Computed values

KGaH₂ [Cmcm], (001)-oriented surface, film thickness 9.0 Å by LDA => ionization potential 2.8 eV
hexagonal chromium disilicide, Cl-for-Si substitution (Cl(Si)), substitution level 1/18 by r²SCAN => net spin moment of the cell 0.998 μB, largest spin moment on one atom 0.988 μB
trimagnesium dinitride [P6₃/mmc], (10-10)-oriented surface, film thickness 12.0 Å by PBEsol => surface energy 1.4 J/m2
silicon(IV) oxide [P1], neutral Fe interstitial (Feᵢ), supercell of 48 atoms, under oxygen-rich conditions by BEEF-vdW (remark: doubtful: it includes the strain energy of another functional's geometry) => formation energy 4.3 eV
KRb₃Li₄Te₄ [I4mm] by r²SCAN => electron effective mass 0.26 m_e
Rh₃Si [I4/mcm], (101)-oriented surface, film thickness 4.3 Å by PBEsol => surface energy 2.3 J/m2
LaRu₂AlO₆ [Pmn2₁], Hf-for-La substitution (Hf(La)), substitution level 1/4 by r²SCAN => density of states within about 0.4 eV of the Fermi level 0.563 states/eV per atom
Sc₂W₂C₃ [C2/m] by PBEsol => volume 13 Å³/atom